First-principles data

Q: What does PBEsol ΔSCF on r²SCAN+rVV10 geometries give for a surface Si atom (bonded to 3 Si, and to N of the adsorbate; 0.4 Å below the adsorbate-free surface's top heavy atom; one of 2 alike) beside intact adsorbed Ti(NMe2)4 on clean Si(100)-p(2×2) surface with asymmetric dimers (adsorbate coverage of 0.85 per nm²) (remark: its lab check passed, but had no case like this; partly dissociated, with a bond stretched by over 18%)?
A: The Si 2p3/2 BE (vs. E_vac of the adsorbate-free surface, one-point calibration to experiment) is 104.73 eV and the Si 2p3/2 core-level shift with respect to the substrate line is 0.39 eV.